Simulation summary

Compound & Space group & Method & Electron effective mass [electron masses] \\
\hline
Li2NpZrO6 & R3 & DFT (r2SCAN) & 4.60 \\